Calculations on MgNi3S4 (space group P-43m) with r²SCAN yield a volume of 17.1 Å³ per atom.
With SCAN+rVV10, we obtain for LiMgZrAu (space group F-43m) a volume of 17.4 Å³ per atom.